Computed values

Q: What does rev-vdW-DF2 give for the band of the bend of SiH bonded to three Si (the higher in wavenumber of 2 such; 2 modes per cell) at the reacting site after the step Ge2H6(g) → GeH3* + GeH3* (at two bonded surface atoms (bare Si and bare Ge)) on Si(110) surface with all other sites capped by H (1.3 nm² cell) (remark: not checked against measurements; the product may have lower forms)?
A: The surface-normal component of the infrared intensity per cell is 0.1 km/mol.

Q: What does r²SCAN give for Si_Y–F_O in bixbyite Y₂O₃ (charge +2, C1 symmetry, local vibrational mode: the 3rd highest of 4, mainly a stretch of O-Si) (remark: its lab check passed, but had no case like this)?
A: The ω_harm is 762 cm^-1, the harmonic LVM frequency ω with ³⁰Si instead of ²⁸Si as the defect Si atom is 753 cm^-1 and the harmonic frequency ω with an O atom 1.69 Å away from the defect's Si labeled as ¹⁸O instead of ¹⁶O is 742 cm^-1.